Computed values

At the SevenNet-l3i5 (machine-learned potential) level, the (1 0 1) surface of MoFe2Pt3 (space group #123) (10.5 Å film) shows a surface energy of 2.05 J/m². According to MACE-MPA-0 (machine-learned potential), the (10-11) surface of Ru2Pt3 (space group #166) (7.0 Å film) has a surface energy of 2.27 J/m². According to HISS, the (1 0 0) surface of K2SbBr5 (space group #5) (11.8 Å film) (remark: doubtful: it includes the strain energy of another functional's geometry) has a surface energy of 0.14 J/m². According to PBEsol, the (0 1 0) surface of La3Mn2N5 (space group #71) (3.7 Å film) (remark: not the ground state) has a surface energy of 1.27 J/m². According to r2SCAN, the (1 0 1) surface of NiCu4Al5 (space group #123) (8.7 Å film) has a surface energy of 1.60 J/m². According to PET-OMat-S (machine-learned potential), the (11-20) surface of HfZrCN (space group #156) (6.4 Å film) has a surface energy of 2.31 J/m². At the HSE06 level, the (001) surface of Y2OS2 (space group P21/c) (10.1 Å film) shows a surface energy of 0.79 J/m². According to HISS, the (1 1 0) surface of AgIn2SbTe2 (space group #36) (13.7 Å film) (remark: doubtful: it includes the strain energy of another functional's geometry) has a surface energy of 0.22 J/m². At the HSE06 level, the (1 1 0) surface of Pt5Ge (space group #12) (4.5 Å film) (remark: doubtful: it includes the strain energy of another functional's geometry) shows a surface energy of 1.58 J/m². At the PET-OMat-S (machine-learned potential) level, the (11-20) surface of BaSrPdAl (space group #160) (8.8 Å film) shows a surface energy of 0.42 J/m². At the HSE06 level, the (1 0 0) surface of Cu2ZnAl2 (space group #59) (4.1 Å film) (remark: doubtful: it includes the strain energy of another functional's geometry) shows a surface energy of 1.20 J/m². According to rigid-ion Morse (force field), the (010) surface of Sr2ZrO4 (space group Pbam) (5.1 Å film) has a surface energy of 1.32 J/m². According to LDA, the (1 0 0) surface of FePdNi (space group #107) (6.5 Å film) (remark: doubtful: it includes the strain energy of another functional's geometry) has a surface energy of 2.56 J/m². According to HSE06, the (0 1 0) surface of YNbO4 (space group #13) (16.2 Å film) has a surface energy of 1.34 J/m². At the r2SCAN level, the (1 0 0) surface of Zr2ZnAl (space group #139) (10.7 Å film) shows a surface energy of 1.66 J/m². According to PBEsol, the (10-11) surface of Ta6Zn7 (space group #166) (4.3 Å film) has a surface energy of 2.44 J/m². At the HSE06 level, the (1 1 0) surface of CoPt4 (space group #87) (4.3 Å film) (remark: doubtful: it includes the strain energy of another functional's geometry) shows a surface energy of 2.29 J/m². At the r2SCAN+rVV10 level, the (001) surface of BaNiSi (space group Cmce) (3.8 Å film) shows a surface energy of 1.21 J/m². At the PBEsol level, the (100) surface of Zr4PtGa (space group I422) (10.0 Å film) shows a surface energy of 2.06 J/m². At the SCAN+rVV10 level, the (1 0 0) surface of RbCu2I3 (space group #62) (13.9 Å film) (remark: doubtful: it includes the strain energy of another functional's geometry) shows a surface energy of 0.13 J/m². At the PET-MAD-S 1.6 (machine-learned potential) level, the (10-10) surface of Sc3Pt3CuGe2 (space group P-62m) (17.0 Å film) shows a surface energy of 1.87 J/m². At the rev-vdW-DF2 level, the (1 0 1) surface of HfTaGe (space group #129) (10.2 Å film) (remark: doubtful: it includes the strain energy of another functional's geometry) shows a surface energy of 2.95 J/m². At the PET-OMat-S (machine-learned potential) level, the (10-10) surface of Zr3CoNi2Al3 (space group #189) (17.6 Å film) shows a surface energy of 1.90 J/m². At the HSE06 level, the (110) surface of FeCo2Ni (space group P4mm) (3.5 Å film) (remark: doubtful: it includes the strain energy of another functional's geometry) shows a surface energy of 1.83 J/m².